Computed values

r²SCAN+rVV10 predicts that the ligand transfer F* + TiBr4 → Br* + TiFBr3, which hands Br to a top Zr atom (originally bonded to 6 F) on (100)-oriented β-ZrF4 surface (1.54 nm² surface cell) (remark: the saddle may be that of another motion) has a Br-Zr separation at the saddle point (bond formed in the reaction) of 2.54 Å, a Ti-F separation at the saddle point (bond formed in the reaction) of 2.03 Å, a Ti-Br separation at the saddle point (bond broken in the reaction) of 4.25 Å, a F-Zr separation at the saddle point (bond broken in the reaction) of 2.06 Å and a lower bound on the imaginary frequency of the transition state of 19 cm⁻¹.